Calculated properties

Calculations on monoclinic BiThO3 in C2/m with DFT-r2SCAN yield a heat of formation of -2.7 eV atom⁻¹. Calculations on rhombohedral BiAl2Se5 in R-3m with r2SCAN+rVV10 yield an atomic volume of 27 A^3/atom. Calculations on hexagonal TcRu3 in P63/mmc with DFT-r2SCAN yield an atomic volume of 14 A^3/atom. Calculations on monoclinic LaHfSbO6 in P2/c with r2SCAN+rVV10 yield a magnetic moment per atom of 0.0 Bohr magnetons per atom. With r2SCAN+rVV10, we obtain for triclinic AgMo(PO4)F2 in P-1 an atomic volume of 14 A^3/atom. With DFT-r2SCAN, we obtain for orthorhombic TiVSb in Pnma a calculated VBM–CBM gap of 0.0 eV. Calculations on tetragonal OsGa2 in I4/mmm with r2SCAN+rVV10 yield a G-modulus of 142 GPa and a modulus of elasticity in tension of 347 GPa. Calculations on monoclinic Ca2Au2O3 in C2/m with DFT-r2SCAN yield an atomic volume of 18 A^3/atom.